DFT results

LaOAt, neutral O vacancy in a sheet, 24-atom cell; optPBE-vdW; CBM depth below vacuum 3.04 eV
Zn<sub>2</sub>V<sub>3</sub>N (P4<sub>1</sub>32), (001) surface, 9.7 Å film; DFT (PBEsol); surface energy σ 3.02 J/m^2
La2FePdO6 (R-3), (11-20) surface, 5.6 Å film; hybrid DFT (HSE06) (remark: not the ground state); maximum local spin moment 3.239 μ_B
Bi<sub>4</sub>Li<sub>3</sub>La<sub>3</sub> (I-43d); DFT (r2SCAN); cell volume per atom 26.9 A^3/atom